formula & space group & functional & DOS near E$_F$ (about ±0.4 eV) [states/eV per atom] \\
\hline
Pb$_2$AlGaSn$_2$H$_2$ & P3m1 & DFT-PBEsol & 0.221 \\
InSb$_4$Se$_7$ & P$\bar{3}$m1 & rev-vdW-DF2 & 0.248 \\